Simulation summary

HISS run on EuZn2Sn2 (P4/nmm), (100) surface, 9.1 Å film (remark: doubtful) finished: workfunction = 4.08 eV
HISS run on S3TeW2, 2D form (remark: doubtful) finished: electron affinity (EA) = 4.16 eV